Calculated properties

PET-OMAD-S (machine-learned potential) predicts that Ga₂Ag₂Y [I4/mmm, no. 139] has an elastic constant C44 of 42.64 GPa, a Poisson's ratio (Hill average) of 0.351, a longitudinal speed of sound in a polycrystal of 4.101 km/s, a transverse speed of sound in a polycrystal of 1.964 km/s and an elastic Debye temperature of 246.9 K.

SevenNet-l3i5 (machine-learned potential) gives Ac₂SeTeH₂ [P3̄m1, no. 164] (with the lattice vectors of Ac₂SeTeF₂) an elastic constant C44 of 19.85 GPa, a Poisson's ratio (Hill average) of 0.246, a longitudinal speed of sound in a polycrystal of 3.114 km/s, a transverse speed of sound in a polycrystal of 1.808 km/s and an elastic Debye temperature of 203.8 K.

MACE-MPA-0 (machine-learned potential) predicts that UGeS [P4/nmm] has an elastic constant C44 of 66.14 GPa, a Poisson's ratio (Hill average) of 0.190, a longitudinal speed of sound in a polycrystal of 4.263 km/s, a transverse speed of sound in a polycrystal of 2.638 km/s and an elastic Debye temperature of 321.2 K.

MACE-MPA-0 (machine-learned potential) predicts that MnLiKCl₆ [P312, no. 149] has an elastic constant C44 of 4.45 GPa, a Poisson's ratio (Hill average) of 0.299, a longitudinal speed of sound in a polycrystal of 2.986 km/s, a transverse speed of sound in a polycrystal of 1.599 km/s and an elastic Debye temperature of 174.7 K.